Formula & Symmetry & Functional & Result \\
\hline
YSiAs$_{2}$F$_{13}$ & P1 & r2SCAN with spin-orbit coupling & spin splitting at the valence edge in r2SCAN 3 meV; Rashba coefficient of the valence edge in r2SCAN 0.03 eV Å; spin splitting at the conduction edge in r2SCAN 11 meV; Rashba coefficient of the conduction edge in r2SCAN 0.06 eV Å; share of the conduction edge's spins on one axis in r2SCAN 69 % \\
KPbOF & P4/nmm & r2SCAN with spin-orbit coupling & spin splitting at the valence edge in r2SCAN 0.000 meV; Rashba coefficient of the valence edge in r2SCAN 0.00 eV Å; spin splitting at the conduction edge in r2SCAN 0.000 meV; Rashba coefficient of the conduction edge in r2SCAN 0.00 eV Å; valley splitting of the valence edge in r2SCAN 0.000 meV \\
PbSbO$_{3}$Cl & R$\bar{3}$ & r2SCAN with spin-orbit coupling & spin splitting at the valence edge in r2SCAN 0.000 meV; Rashba coefficient of the valence edge in r2SCAN 0.00 eV Å; spin splitting at the conduction edge in r2SCAN 0.000 meV; Rashba coefficient of the conduction edge in r2SCAN 0.00 eV Å; valley splitting of the valence edge in r2SCAN 0.000 meV \\